First-principles data

Formula  Space group  Method  Remark  Total magnetic moment per atom [μ_B/atom]
triclinic Sr5Ni8Co10O36  P-1, No. 2  r2SCAN+U  -  0.00
chalcopyrite copper aluminum disulfide  I-42d, No. 122  HSE06+D3  -  0.00
NbWC2  P63/mmc  DFT-r2SCAN  -  0.00
tetragonal niobium digermanide  I4/mmm, No. 139  DFT-r2SCAN  -  0.00
rhombohedral Nd12ScMg45  R-3m, No. 166  DFT-r2SCAN  4f moments left out; the magnetic order is undecided  0.03
tetragonal Sr5Si2IF  I4/mcm, No. 140  DFT-r2SCAN  -  0.00
rhombohedral Hf3Zr3Mo4N6S8Br4F2  R3, No. 146  DFT-r2SCAN  -  0.00
triclinic LiCuAl2Ge4N8  P1, No. 1  DFT-r2SCAN  -  0.00
monoclinic Ag2ThI6  C2/m, No. 12  r2SCAN+rVV10  -  0.00
cubic CaHg2In  Fm-3m, No. 225  r2SCAN+rVV10  -  0.00
rhombohedral AcMg3Sb3  R-3, No. 148  r2SCAN+rVV10  -  0.00
monoclinic GeTa4Mo4Se15  Cm, No. 8  DFT-r2SCAN  -  0.00
Na2Zr6O6N3  P-31m  DFT-r2SCAN  -  0.00
orthorhombic LiZn2BS4  Pnma, No. 62  DFT-HSE06  -  0.00
tetragonal NaMg2GaTe4  I-4, No. 82  r2SCAN+rVV10  -  0.00
orthorhombic TaMoGaB3  Cmcm, No. 63  DFT-r2SCAN  -  0.00
orthorhombic AgPSe  Pnma, No. 62  DFT-r2SCAN  -  0.00
rhombohedral LiCa3RuO6  R-3c, No. 167  DFT-r2SCAN  -  0.00
monoclinic RbK2Sc9Te12  C2/m, No. 12  r2SCAN+rVV10  -  0.00
monoclinic KNi2O4  P2_1/m, No. 11  r2SCAN+U  the magnetic order is undecided  0.14
monoclinic SrCa(O2)2  C2/m, No. 12  DFT-r2SCAN  -  0.00
Ni4GeAs3  P63/mmc  r2SCAN+rVV10  -  0.00
monoclinic Ni9Pd2B10  C2/m, No. 12  DFT-r2SCAN  -  0.00
Ca5Si4B30  Pmma  DFT-r2SCAN  -  0.00